DFT (r2SCAN) predicts that tetragonal Er20Ru5RhPt54 (I4, no. 79) has a volume of 16.7 Å³/atom.